[r2SCAN+rVV10 with HSE06 band edges] 2H-MoSe2, substitutional Li impurity at the Mo site, optimal growth conditions for doping, Li at -2.13 eV and Mo at -2.27 eV on a chemical-potential scale where the pure elements are 0 (remark: an unsure finite-size correction; not checked against measurements): defect formation energy at the valence band maximum (q = -4) = 7.93 eV
[r2SCAN+rVV10 with HSE06 band edges] GeAsSe [Pnna], interstitial Mn, in the growth that favours it most, with chemical potentials relative to the elements of -1.49 eV for Mn (remark: a lower state may be missing; the defect may not keep this charge in a larger cell; not checked against measurements): defect formation energy at the valence band maximum (q = -4) = 11.13 eV
[r2SCAN+rVV10 with HSE06 band edges] magnesium zinc selenide MgZnSe2 [P-4m2, #115], substitutional Bi impurity at the Zn site, ordered alloy, at the chemical-potential limit that minimizes the defect formation energy, μ_Bi = 0 eV and μ_Zn = -0.93 eV referenced to the elements (remark: not checked against measurements): defect formation energy at the valence band maximum (q = +1) = -0.46 eV, defect formation energy at the valence band maximum (q = -1) = 4.43 eV, defect formation energy at the valence band maximum (q = -2) = 7.80 eV, formation energy (E_F = E_g/2) = 1.01 eV
[r2SCAN+rVV10 with HSE06 band edges] zinc blende CdTe, interstitial O, growth conditions chosen to minimise the dopant's formation energy, O chemical potential -1.81 eV referenced to the element (remark: a lower state may be missing; not checked against measurements): defect formation energy at the valence band maximum (q = 0) = 1.71 eV, defect formation energy at the valence band maximum (q = -2) = 4.08 eV, formation energy (E_F = E_g/2) = 1.71 eV